Computed values

dangling bond of N3≡Ga• type near the SiO2 interface with both polar faces of GaN, 0.7 Å into the GaN from interface 1, the Ga face, (0001), of GaN against SiO2, total charge 0, reaction: Ga• + H2 → Ga-H + H
functional: LC-ωPBE
remark: one path at one site in one model; the released atom ends up bonded, not free; more than one step, with one saddle converged; not checked against measurements
transition-state energy relative to the isolated neutral dangling bond and gas-phase H2: 1.15 eV

near-interface Ga dangling bond with three N back-bonds at HfO2/GaN(0001), 0.7 Å into the GaN from interface 1, the Ga face, (0001), of GaN against HfO2, total charge 0, reaction: Ga• + H2 → Ga-H + H
functional: r2SCAN
remark: one path at one site in one model; the released atom ends up bonded, not free; a doubtful saddle; no saddle lies above both ends; not checked against measurements
transition-state energy relative to the isolated neutral dangling bond and gas-phase H2: 1.04 eV

Si2N2O on Si(001), Si dangling bond (backed by three Si, a centre of the Pb family) near the interface, 0.8 Å into the Si from interface 1, total charge 0, reaction: Si• + H2 → Si-H + H
functional: RPBE
remark: one path at one site in one model; the released atom ends up bonded, not free; an end point may not be fully relaxed; more than one step, with one saddle converged; the same calculation in HSE06 missed its lab check
transition-state energy relative to the isolated neutral dangling bond and gas-phase H2: 1.82 eV

Si(001) surface covered with Si4O5N2, Si dangling bond (backed by three Si, a centre of the Pb family) near the interface, 0.9 Å into the Si from interface 1, total charge 0, reaction: Si• + H2 → Si-H + H
functional: r2SCAN
remark: one path at one site in one model; the released atom ends up bonded, not free; the same calculation in HSE06 missed its lab check
transition-state energy relative to the isolated neutral dangling bond and gas-phase H2: 0.86 eV
final-state energy relative to the isolated neutral dangling bond and gas-phase H2: 0.55 eV
total-energy change from separated reactants to separated products: 1.47 eV

Si dangling bond back-bonded to three C atoms near the interface of SiO2 on the polar faces of 4H-SiC (model 3), 0.6 Å into the 4H-SiC from interface 1, the Si face, (0001), of 4H-SiC against SiO2, total charge 0, reaction: Si• + H2 → Si-H + H
functional: RPBE
remark: one path at one site in one model; the released atom ends up bonded, not free; the same calculation in HSE06 missed its lab check
transition-state energy relative to the isolated neutral dangling bond and gas-phase H2: 0.85 eV
final-state energy relative to the isolated neutral dangling bond and gas-phase H2: -1.00 eV
total-energy change from separated reactants to separated products: 0.88 eV

an As dangling bond (backed by two Ga) near the interface of Al2O3 on As-terminated GaAs(001), 0.7 Å into the GaAs from interface 1, the upper As-terminated (001) face of GaAs against Al2O3, total charge 0, reaction: As• + H2 → As-H + H
functional: HSE06
remark: one path at one site in one model; a route with other bond changes is lower; the released atom ends up bonded, not free; not checked against measurements
transition-state energy relative to the isolated neutral dangling bond and gas-phase H2: 0.76 eV

near-interface N dangling bond back-bonded to two Si for Si3N4 on polar GaN faces, 3.3 Å into the amorphous Si3N4 from interface 2, the N face, (000-1), of GaN against Si3N4, total charge 0, reaction: N• + H2 → N-H + H
functional: RPBE
remark: one path at one site in one model; the released atom ends up bonded, not free; more than one step, with one saddle converged; not checked against measurements
transition-state energy relative to the isolated neutral dangling bond and gas-phase H2: 1.05 eV

N dangling bond bonded to two Si, close to the interface of Si3N4 on (001) Si, 3.5 Å into the amorphous Si3N4 from interface 2, total charge 0, reaction: N• + H2 → N-H + H
functional: HSE06
remark: one path at one site in one model; the released atom ends up bonded, not free; not checked against measurements
transition-state energy relative to the isolated neutral dangling bond and gas-phase H2: 0.71 eV
total-energy change from separated reactants to separated products: -0.32 eV

dangling bond of N3≡Ga• type near the Si3N4 interface with both polar faces of Al0.25Ga0.75N, 0.6 Å into the Al0.25Ga0.75N from interface 1, the metal face, (0001), of Al0.25Ga0.75N against Si3N4, total charge 0, reaction: Ga• + H2 → Ga-H + H
functional: HSE06
remark: one path at one site in one model; the released atom ends up bonded, not free; an end point may not be fully relaxed; more than one step, with one saddle converged; not checked against measurements
transition-state energy relative to the isolated neutral dangling bond and gas-phase H2: 1.14 eV

a Si dangling bond (backed by three Si) near the interface of HfO2/SiO2 on Si(001), 0.6 Å into the Si from interface 4, the lower (001) face of Si against SiO2, total charge 0, reaction: Si• + H2 → Si-H + H
functional: HSE06
remark: one path at one site in one model; the released atom ends up bonded, not free; an end point may not be fully relaxed; more than one step, with one saddle converged; this method missed its lab check
transition-state energy relative to the isolated neutral dangling bond and gas-phase H2: 1.35 eV

SiO2/Si0.5Ge0.5(001) strained to Si, Si dangling bond (backed by two Si and one Ge, a centre of the Pb family) near the interface, 0.9 Å into the Si0.5Ge0.5 from interface 1, total charge 0, reaction: Si• + H2 → Si-H + H
functional: r2SCAN
remark: one path at one site in one model; the released atom ends up bonded, not free; the same calculation in HSE06 missed its lab check
transition-state energy relative to the isolated neutral dangling bond and gas-phase H2: 1.21 eV
total-energy change from separated reactants to separated products: 1.25 eV

a Ge dangling bond (backed by three Si) near the interface of SiO2 on relaxed Si0.75Ge0.25(001), 0.5 Å into the Si0.75Ge0.25 from interface 2, total charge 0, reaction: Ge• + H2 → Ge-H + H
functional: r2SCAN
remark: one path at one site in one model; a doubtful saddle; no saddle lies above both ends; the same calculation in HSE06 missed its lab check
transition-state energy relative to the isolated neutral dangling bond and gas-phase H2: 1.42 eV